First-principles data

We ran r2SCAN+rVV10 on Nb5MoSn2 (P-4m2) ((001)-plane biaxial strain: -3%) and found that its density of states within about 0.2 eV of the Fermi level is 0.786 states/eV per atom.